Within ωB97X-D3(BJ), gaseous LaEt3 (name: triethyllanthanum) is found to have a zero-point energy of 5.083 eV.

Within ωB97X-D3(BJ), gaseous Mn(CF3)(CO)5⁻ (doublet, in loosely held pieces, anion of: pentacarbonyl(trifluoromethyl)manganese) is found to have a zero-point energy of 1.435 eV.